Calculated properties

ZnAgSr2 (P21/m, monoclinic) was studied in r²SCAN, where its unscreened plasma frequency equals 3.67 eV, its rms Fermi velocity ⟨v_F²⟩^(1/2) equals 5.01 ×10⁵ m/s, its ρ0λ product equals 20.6 ×10⁻¹⁶ Ω m², its minimum plasma frequency equals 2.82 eV, its Drude plasma energy (maximum over directions) equals 4.55 eV and its best-axis ρλ equals 14.7 ×10⁻¹⁶ Ω m². CeBaK2O4 (P2/m, monoclinic) was studied in r²SCAN, where its electron band mass equals 35.00 mₑ.